Computed values

HSE06 on r²SCAN geometries predicts that Mo-doped In2O3 (Ia-3, 9.5×10²⁰ cm⁻³, 3.12% of In sites substituted) (periodic array of neutral dopants, site beside 6 O, at the undoped r2SCAN lattice, site symmetry -3, no spin-orbit coupling) (remark: not checked against measurements; another form is close in energy, and other methods may prefer it; other states lie between the host-like edges) has a calculated gap between the doped cell's filled and empty bands (at the sampled k-points) of 0.238 eV.
LAK on r²SCAN+rVV10 geometries predicts that 2H-WSe2 (P63/mmc) with Mn on 4.17% of the W sites (6.7×10²⁰ cm⁻³) (bulk layered crystal, periodic array of neutral dopants, at the undoped r2SCAN+rVV10 lattice, site symmetry mm2, no spin-orbit coupling) (remark: not checked against measurements; another form is close in energy, and other methods may prefer it) has a calculated gap between the doped cell's filled and empty bands (at the sampled k-points) of 0.455 eV.
HSE06 on r²SCAN geometries predicts that S-doped Si (Fd-3m, 7.7×10²⁰ cm⁻³, 1.56 at.% substitutional S) (periodic array of neutral dopants, at the undoped r2SCAN lattice, no spin-orbit coupling) (remark: not checked against measurements; its carriers are neither clearly free nor bound) has a calculated gap between the doped cell's filled and empty bands (at the sampled k-points) of 0.026 eV.
HSE06 on r²SCAN+rVV10 geometries gives the 2H polytype of MoTe2 (P63/mmc) with bromine replacing 6.25% of the tellurium (1.6×10²¹ dopant atoms per cm³) (bulk layered crystal, periodic array of neutral dopants, at the undoped r2SCAN+rVV10 lattice, site symmetry m, no spin-orbit coupling) (remark: not checked against measurements; another form is close in energy, and other methods may prefer it) a calculated gap between the doped cell's filled and empty bands (at the sampled k-points) of 0.672 eV.